RbCuPb₂Cl₆ (space group P4/mmm, No. 123) by DFT-LDA → E_f -0.9 eV/atom
Nb3Ni2Al7 (space group Fmmm) by r²SCAN+rVV10 (remark: doubtful: it includes the strain energy of another functional's geometry) → E_f -0.2 eV/atom